DFT results

rutile-type TiO2 with 1 Zn and 2 Sb substituted on the Ti sublattice per 16-formula-unit cell, lowest-energy arrangement identified, unstressed, P1, a ≤ b in the ideal rutile setting, single-domain constant-strain response at 0 K | DFT-PBEsol (remark: the same calculation in r2SCAN+rVV10 missed its lab check; the rutile cell can't hold a distortion that may lower it; functionals disagree on whether it's polar; the cell is polar, so this may be a frozen ferroelectric's response; undoped rutile TiO2 comes out much too soft) | c-axis relative permittivity between −1 and +1 MV/cm 294 | polarization change ΔP from 0 to 1 MV/cm along the stiffer of the ±c directions 24.93 μC cm⁻² | stored energy per unit volume at 1 MV/cm applied along c in the stiffer sense 7.68 J/cm³ | P_ind (1 MV/cm, c axis, softer polarity) 26.95 μC cm⁻² | U_stored (E = 1 MV/cm, E ∥ c, softer polarity) 8.97 J/cm³
KTaO3 with the perovskite structure, (111) epilayer, in-plane strain -2%, space group R-3m, pseudocubic a ≤ b ≤ c, monodomain, strain clamped, T = 0 K | DFT (LDA) (remark: the same calculation in r2SCAN+rVV10 missed its lab check; the soft mode is very sensitive to the pseudopotentials) | effective out-of-plane k value over ±1 MV/cm 119 | through-thickness polarization induced by a 1 MV/cm field 10.49 μC cm⁻² | volumetric energy storage density (ESD) at 1 MV/cm applied across the film thickness 4.92 J/cm³
KNbO3 with the perovskite structure, (111) film, ε∥ = +2% (biaxial), Cm, pc axes a ≤ b ≤ c, single domain at 0 K, clamped | DFT-PBEsol (remark: the same calculation in r2SCAN+rVV10 missed its lab check; the cell is polar, so this may be a frozen ferroelectric's response) | effective out-of-plane k value over ±1 MV/cm 31.5 | field-induced polarization perpendicular to the film at 1 MV/cm, for the stiffer field polarity 2.70 μC cm⁻² | energy stored per unit volume at a through-thickness field of 1 MV/cm of the stiffer polarity 1.35 J/cm³
rutile-type TiO2 with 1 Y and 1 Sb substituted on the Ti sublattice per 16-formula-unit cell, lowest-energy config. found, zero-stress cell, s.g. Cm, ideal-rutile axes a ≤ b, monodomain, const. strain, 0 K | DFT-PBEsol (remark: the same calculation in r2SCAN+rVV10 missed its lab check; the rutile cell can't hold a distortion that may lower it; functionals disagree on how polar it is; the cell is polar, so this may be a frozen ferroelectric's response; undoped rutile TiO2 comes out much too soft) | secant permittivity along b between ±1 MV/cm 232 | change in b-axis polarization from 0 to 1 MV/cm, for the stiffer sign of the field 19.27 μC cm⁻² | energy storage density at 1 MV/cm along b, in the stiffer direction 8.69 J/cm³ | P_ind along b at 1 MV/cm (softer field polarity) 21.72 μC cm⁻² | ESD at 1 MV/cm along b (softer bias polarity) 9.07 J/cm³
perovskite BaZrO3 with 2 Na substituting for Ba and 1 O vacancy per 8 formula units, most stable configuration found, relaxed to zero stress, Pmm2, apc ≤ bpc ≤ cpc, single-domain at 0 K, fixed strain | r2SCAN+rVV10 with PBEsol's Born charges and ε∞ (remark: not checked against measurements; the cell is polar, so this may be a frozen ferroelectric's response) | secant permittivity along b between ±1 MV/cm 45.8 | P_ind along b at 1 MV/cm 3.96 μC cm⁻² | b-axis energy storage density (ESD) at 1 MV/cm 2.18 J/cm³
perovskite BaTiO3 with 1 Mg for Ti and 2 Nb for Ti in 8 formula units, lowest arrangement found, stress-free, space group Cm, pseudocubic axes a ≤ b ≤ c, single domain at 0 K and fixed strain | DFT (LDA) (remark: the same calculation in r2SCAN+rVV10 missed its lab check; the cell is polar, so this may be a frozen ferroelectric's response) | c-axis relative permittivity between −1 and +1 MV/cm 82.2 | polarization change ΔP from 0 to 1 MV/cm along the stiffer of the ±c directions 6.21 μC cm⁻² | stored energy per unit volume at 1 MV/cm applied along c in the stiffer sense 2.88 J/cm³ | P_ind (1 MV/cm, c axis, softer polarity) 8.17 μC cm⁻² | U_stored (E = 1 MV/cm, E ∥ c, softer polarity) 4.02 J/cm³
perovskite SrHfO3 with 1 Mg for Hf and 1 W for Hf in 8 formula units, lowest arrangement found, stress-free, space group P-1, pseudocubic axes a ≤ b ≤ c, single domain at 0 K and fixed strain | DFT-PBEsol (remark: not checked against measurements) | relative permittivity εr in the a direction from the D–E chord between ±1 MV/cm 41.4 | a-axis polarisation induced by a field of 1 MV/cm 3.58 μC cm⁻² | energy stored per unit volume at 1 MV/cm in the a direction 1.76 J/cm³
perovskite SrZrO3 with 1 Mg substituting for Zr and 1 O vacancy per 8 formula units, most favorable arrangement found, cell and ions relaxed, space group P1, pseudo-cubic axes with a ≤ b ≤ c, monodomain fixed-strain response at 0 K | DFT-PBEsol (remark: not checked against measurements; the cell is polar, so this may be a frozen ferroelectric's response) | secant permittivity along b between ±1 MV/cm 35.2 | change in b-axis polarization from 0 to 1 MV/cm, for the stiffer sign of the field 3.01 μC cm⁻² | energy storage density at 1 MV/cm along b, in the stiffer direction 1.50 J/cm³ | P_ind along b at 1 MV/cm (softer field polarity) 3.05 μC cm⁻² | ESD at 1 MV/cm along b (softer bias polarity) 1.53 J/cm³
scandium- and phosphorus-doped TiO2 anatase (1 Sc and 1 P in place of titanium in 16 formula units), lowest-energy configuration found, relaxed to zero stress, space group P1, parent anatase axes with a ≤ b, single domain at 0 K and constant strain | DFT-PBEsol (remark: the same calculation in r2SCAN+rVV10 missed its lab check; the cell is polar, so this may be a frozen ferroelectric's response) | secant permittivity along b between ±1 MV/cm 68.3 | change in b-axis polarization from 0 to 1 MV/cm, for the stiffer sign of the field 5.91 μC cm⁻² | energy storage density at 1 MV/cm along b, in the stiffer direction 2.69 J/cm³ | P_ind along b at 1 MV/cm (softer field polarity) 6.00 μC cm⁻² | ESD at 1 MV/cm along b (softer bias polarity) 2.75 J/cm³
perovskite SrZrO3 with 1 Zr replaced by C in a supercell of 8 formula units, relaxed to zero stress, space group P1, pseudocubic a ≤ b ≤ c, monodomain at 0 K, strain clamped | DFT (LDA) (remark: not checked against measurements) | c-axis relative permittivity between −1 and +1 MV/cm 27.4 | polarization change ΔP from 0 to 1 MV/cm along the stiffer of the ±c directions 2.28 μC cm⁻² | stored energy per unit volume at 1 MV/cm applied along c in the stiffer sense 1.13 J/cm³ | P_ind (1 MV/cm, c axis, softer polarity) 2.38 μC cm⁻² | U_stored (E = 1 MV/cm, E ∥ c, softer polarity) 1.19 J/cm³
perovskite-type BaTiO3 in which lanthanum replaces 4 of the barium atoms and aluminum replaces 4 of the titanium atoms in 8 formula units, one quasi-random supercell, σ = 0, SG Cc, pseudocubic setting a ≤ b ≤ c, one domain, 0 K, clamped (constant strain) | r2SCAN+rVV10 with PBEsol's Born charges and ε∞ (remark: this method missed its lab check) | c-axis relative permittivity between −1 and +1 MV/cm 75.3 | polarization change ΔP from 0 to 1 MV/cm along the stiffer of the ±c directions 6.42 μC cm⁻² | stored energy per unit volume at 1 MV/cm applied along c in the stiffer sense 3.07 J/cm³ | P_ind (1 MV/cm, c axis, softer polarity) 6.74 μC cm⁻² | U_stored (E = 1 MV/cm, E ∥ c, softer polarity) 3.27 J/cm³
perovskite BaTiO3 with 1 Bi and 1 Li both substituting for Ba per 8 formula units, lowest-energy ordering found, stress-free, P4mm symmetry, pseudocubic a ≤ b ≤ c, single-domain clamped crystal at 0 K | DFT-PBEsol (remark: the same calculation in r2SCAN+rVV10 missed its lab check; the cell is polar, so this may be a frozen ferroelectric's response) | secant permittivity along b between ±1 MV/cm 110 | P_ind along b at 1 MV/cm 9.69 μC cm⁻² | b-axis energy storage density (ESD) at 1 MV/cm 4.14 J/cm³
perovskite-type SrTiO3 in which barium replaces 6 of the strontium atoms and zirconium replaces 6 of the titanium atoms in 8 formula units, one quasirandom supercell, unstressed, monoclinic Cm, pseudocubic a ≤ b ≤ c, single domain at T = 0 K under constant strain | r2SCAN+rVV10 with PBEsol's Born charges and ε∞ (remark: not checked against measurements; the cell is polar, so this may be a frozen ferroelectric's response; omits the quantum motion that keeps real SrTiO3 non-polar) | secant permittivity along b between ±1 MV/cm 73.7 | change in b-axis polarization from 0 to 1 MV/cm, for the stiffer sign of the field 5.93 μC cm⁻² | energy storage density at 1 MV/cm along b, in the stiffer direction 2.82 J/cm³ | P_ind along b at 1 MV/cm (softer field polarity) 6.95 μC cm⁻² | ESD at 1 MV/cm along b (softer bias polarity) 3.42 J/cm³
RP-structured Ca4Hf3O10, coherent (001) film at +2% biaxial strain, one P21/c domain, ideal R-P cell axes chosen so that a ≤ b, 0 K, strain held constant | r2SCAN+rVV10 with PBEsol's Born charges and ε∞ (remark: not checked against measurements; the Ruddlesden-Popper cell can't hold tilts that may lower it) | effective out-of-plane k value over ±1 MV/cm 19.2 | through-thickness polarization induced by a 1 MV/cm field 1.61 μC cm⁻² | volumetric energy storage density (ESD) at 1 MV/cm applied across the film thickness 0.80 J/cm³
rock-salt MgO with 2 Al and 2 Li on Mg sites in a 16-formula-unit supercell, lowest-energy ordering found, stress-free, P4/mmm symmetry, pseudocubic a ≤ b ≤ c, single-domain clamped crystal at 0 K | DFT (LDA) (remark: not checked against measurements; r2SCAN+rVV10 misses the rise in permittivity seen in real (Be,Mg)O films) | relative permittivity εr in the a direction from the D–E chord between ±1 MV/cm 14.0 | a-axis polarisation induced by a field of 1 MV/cm 1.15 μC cm⁻² | energy stored per unit volume at 1 MV/cm in the a direction 0.58 J/cm³
perovskite CaTiO3 with 1 K for Ca and 1 Ta for Ti in 8 formula units, one quasi-random cell, stress-free, space group P1, pseudocubic axes a ≤ b ≤ c, single domain at 0 K and fixed strain | DFT-PBEsol (remark: the same calculation in r2SCAN+rVV10 missed its lab check; the perovskite cell's tilts and polarity may come from its cation order; the cell is polar, so this may be a frozen ferroelectric's response; r2SCAN+rVV10 overestimates undoped CaTiO3's permittivity) | relative permittivity εr in the a direction from the D–E chord between ±1 MV/cm 176 | P_ind at 1 MV/cm along the less polarizable of +a and −a 11.66 μC cm⁻² | capacitive energy density at an a-axis electric field of 1 MV/cm with the stiffer polarity 4.77 J/cm³ | P(1 MV/cm) − P(0) along a in the softer sense 19.27 μC cm⁻² | energy stored per unit volume at 1 MV/cm along a, in the more easily polarised sense 7.08 J/cm³
perovskite-type CaTiO3 in which strontium replaces 1 of the calcium atoms and hafnium replaces 1 of the titanium atoms in 8 formula units, single quasirandom supercell, lattice fixed at its zero-stress parameters, P1 symmetry, a ≤ b ≤ c in pseudocubic notation, single-domain state at 0 K | r2SCAN+rVV10 with PBEsol's Born charges and ε∞ (remark: this method missed its lab check; the perovskite cell's tilts and polarity may come from its cation order; the cell is polar, so this may be a frozen ferroelectric's response; r2SCAN+rVV10 overestimates undoped CaTiO3's permittivity) | relative permittivity εr in the a direction from the D–E chord between ±1 MV/cm 160 | P_ind at 1 MV/cm along the less polarizable of +a and −a 13.99 μC cm⁻² | capacitive energy density at an a-axis electric field of 1 MV/cm with the stiffer polarity 4.55 J/cm³ | P(1 MV/cm) − P(0) along a in the softer sense 14.18 μC cm⁻² | energy stored per unit volume at 1 MV/cm along a, in the more easily polarised sense 5.15 J/cm³
lanthanum- and potassium-codoped perovskite BaZrO3, 1 La and 1 K for Ba per 8 formula units, lowest-energy ordering found, stress-free, P-4m2 symmetry, pseudocubic a ≤ b ≤ c, single-domain clamped crystal at 0 K | DFT-PBEsol (remark: not checked against measurements) | secant permittivity along b between ±1 MV/cm 54.0 | P_ind along b at 1 MV/cm 4.69 μC cm⁻² | b-axis energy storage density (ESD) at 1 MV/cm 2.36 J/cm³
rutile-type TiO2 with 1 Zn and 1 W substituted on the Ti sublattice per 16-formula-unit cell, lowest-energy configuration found, zero stress, Fmm2, ideal rutile axes a ≤ b, single domain at 0 K, clamped strain | DFT (LDA) (remark: the same calculation in r2SCAN+rVV10 missed its lab check; undoped rutile TiO2 comes out much too soft) | secant permittivity along b between ±1 MV/cm 161 | P_ind along b at 1 MV/cm 14.18 μC cm⁻² | b-axis energy storage density (ESD) at 1 MV/cm 6.49 J/cm³
anatase TiO2 with 1 B for Ti and 1 interstitial H in 16 formula units, lowest arrangement found, stress-free, space group P1, the ideal anatase cell's axes a ≤ b, single domain at 0 K and fixed strain | DFT-PBEsol (remark: the same calculation in r2SCAN+rVV10 missed its lab check) | relative permittivity εr in the a direction from the D–E chord between ±1 MV/cm 57.7 | P_ind at 1 MV/cm along the less polarizable of +a and −a 4.95 μC cm⁻² | capacitive energy density at an a-axis electric field of 1 MV/cm with the stiffer polarity 2.45 J/cm³ | P(1 MV/cm) − P(0) along a in the softer sense 5.09 μC cm⁻² | energy stored per unit volume at 1 MV/cm along a, in the more easily polarised sense 2.53 J/cm³
(La + V)-doped rutile TiO2 (16-f.u. cell, Ti sites substituted with 1 La and 1 V), lowest-energy arrangement identified, unstressed, P1, a ≤ b in the ideal rutile setting, single-domain constant-strain response at 0 K | r2SCAN+rVV10 with PBEsol's Born charges and ε∞ (remark: this method missed its lab check; the rutile cell is partly reconstructed; the rutile cell can't hold a distortion that may lower it; the cell is polar, so this may be a frozen ferroelectric's response; undoped rutile TiO2 comes out much too soft) | c-axis relative permittivity between −1 and +1 MV/cm 202 | polarization change ΔP from 0 to 1 MV/cm along the stiffer of the ±c directions 16.22 μC cm⁻² | stored energy per unit volume at 1 MV/cm applied along c in the stiffer sense 7.95 J/cm³ | P_ind (1 MV/cm, c axis, softer polarity) 19.36 μC cm⁻² | U_stored (E = 1 MV/cm, E ∥ c, softer polarity) 10.09 J/cm³
perovskite-type BaTiO3 in which yttrium replaces 1 of the titanium atoms and fluorine replaces 1 of the oxygen atoms in 8 formula units, most favorable arrangement found, cell and ions relaxed, space group P1, pseudo-cubic axes with a ≤ b ≤ c, monodomain fixed-strain response at 0 K | r2SCAN+rVV10 with PBEsol's Born charges and ε∞ (remark: this method missed its lab check; the cell is polar, so this may be a frozen ferroelectric's response) | relative permittivity εr in the a direction from the D–E chord between ±1 MV/cm 37.1 | P(1 MV/cm) − P(0) along a in the softer sense 3.58 μC cm⁻² | energy stored per unit volume at 1 MV/cm along a, in the more easily polarised sense 1.90 J/cm³
rutile-structured TiO2 with 2 indium substituted for titanium and 1 missing oxygen atom per 16 formula units, lowest-energy arrangement identified, unstressed, P1, a ≤ b in the ideal rutile setting, single-domain constant-strain response at 0 K | DFT-PBEsol (remark: the same calculation in r2SCAN+rVV10 missed its lab check; the rutile cell can't hold a distortion that may lower it; undoped rutile TiO2 comes out much too soft) | c-axis relative permittivity between −1 and +1 MV/cm 154 | polarization change ΔP from 0 to 1 MV/cm along the stiffer of the ±c directions 12.91 μC cm⁻² | stored energy per unit volume at 1 MV/cm applied along c in the stiffer sense 6.18 J/cm³ | P_ind (1 MV/cm, c axis, softer polarity) 14.11 μC cm⁻² | U_stored (E = 1 MV/cm, E ∥ c, softer polarity) 6.98 J/cm³
perovskite PbTiO3 with 4 Ti replaced by Zr in a supercell of 8 formula units, one quasi-random supercell, σ = 0, SG Cc, pseudocubic setting a ≤ b ≤ c, one domain, 0 K, clamped (constant strain) | r2SCAN+rVV10 with PBEsol's Born charges and ε∞ (remark: this method missed its lab check; seems to include a switch that may be irreversible; the cell is polar, so this may be a frozen ferroelectric's response) | relative permittivity εr in the a direction from the D–E chord between ±1 MV/cm 351 | P_ind at 1 MV/cm along the less polarizable of +a and −a 12.43 μC cm⁻² | capacitive energy density at an a-axis electric field of 1 MV/cm with the stiffer polarity 5.57 J/cm³ | P(1 MV/cm) − P(0) along a in the softer sense 49.61 μC cm⁻² | energy stored per unit volume at 1 MV/cm along a, in the more easily polarised sense 14.81 J/cm³
rock-salt MgO with 2 Al for Mg and 2 N for O in 16 formula units, lowest arrangement found, stress-free, space group Fmmm, pseudocubic axes a ≤ b ≤ c, single domain at 0 K and fixed strain | DFT (LDA) (remark: not checked against measurements; r2SCAN+rVV10 misses the rise in permittivity seen in real (Be,Mg)O films) | c-axis relative permittivity between −1 and +1 MV/cm 11.9 | P_ind along c (E = 1 MV/cm) 0.96 μC cm⁻² | stored energy density at 1 MV/cm along the c axis 0.48 J/cm³
rutile-type TiO2–HfO2 superlattice with (100) interfaces, 7:1 cation-plane layering, stress-free cell, P2 symmetry, ideal rutile cell axes, single domain at 0 K under fixed strain | DFT-PBEsol (remark: the same calculation in r2SCAN+rVV10 missed its lab check; the rutile cell can't hold a distortion that may lower it; functionals disagree on whether it's polar; the cell is polar, so this may be a frozen ferroelectric's response; undoped rutile TiO2 comes out much too soft) | effective dielectric permittivity across the layers for a field swing of ±1 MV/cm 120 | out-of-plane polarisation induced by a field of 1 MV/cm 10.52 μC cm⁻² | energy-storage density W at E = 1 MV/cm (E ⊥ layers) 5.34 J/cm³
a (100) superlattice of anatase TiO2 and HfO2, 2 and 2 cation planes in turn, stress-free, space group Pmna, the ideal anatase cell's axes, single domain at 0 K and fixed strain | DFT (LDA) (remark: the same calculation in r2SCAN+rVV10 missed its lab check; functionals give different space groups) | effective dielectric permittivity across the layers for a field swing of ±1 MV/cm 23.7 | out-of-plane polarisation induced by a field of 1 MV/cm 2.01 μC cm⁻² | energy-storage density W at E = 1 MV/cm (E ⊥ layers) 1.01 J/cm³
Ruddlesden-Popper Sr5Ti4O13, (001) film clamped to the lattice of LaNiO3, space group Ccce, the ideal Ruddlesden-Popper cell's axes a ≤ b, single domain at 0 K and fixed strain | DFT (LDA) (remark: the same calculation in r2SCAN+rVV10 missed its lab check) | effective out-of-plane k value over ±1 MV/cm 65.1 | through-thickness polarization induced by a 1 MV/cm field 5.67 μC cm⁻² | volumetric energy storage density (ESD) at 1 MV/cm applied across the film thickness 2.78 J/cm³
(111)-oriented rock-salt MgO/ZnO superlattice, 2/1 cation-plane sequence, zero-stress P-3m1 monodomain, pseudocubic convention a ≤ b ≤ c, fixed-strain response at 0 K | DFT (LDA) (remark: not checked against measurements; r2SCAN+rVV10 misses the rise in permittivity seen in real (Be,Mg)O films) | effective dielectric permittivity across the layers for a field swing of ±1 MV/cm 11.9 | out-of-plane polarisation induced by a field of 1 MV/cm 0.96 μC cm⁻² | energy-storage density W at E = 1 MV/cm (E ⊥ layers) 0.48 J/cm³